Task: estimate the HSE06 result for a C–Y defect pair (C_O–Y_Hf) in baddeleyite-type HfO2 (charge +2, spin 1/2, on the O site with 3 Hf at a mean 2.08 Å, about C1 symmetry, nucleus: Hf with 7 O at 2.09 to 2.20 Å, 2.92 Å from the atom with the most spin).
Answer: Voronoi spin population of the atom 0.010 electrons, site-projected net spin of s character (PAW sphere) 0.001 electrons, p-orbital spin population in the atom's PAW sphere 0.001 electrons and d contribution to the site's PAW-sphere spin magnetisation 0.008 electrons

Task: estimate the DD-PBE0 on HSE06 geometries result for a Si–vacancy defect pair (Si_Zr–v_O) in monoclinic ZrO2 (charge +1, spin 1/2, on the O site with 3 Zr at a mean 2.09 Å, about C1 symmetry, nucleus: Zr with 6 O at 2.04 to 2.35 Å, 3.82 Å from the atom with the most spin) (remark: this charge is never the stable one).
Answer: Voronoi spin population of the atom 0.319 electrons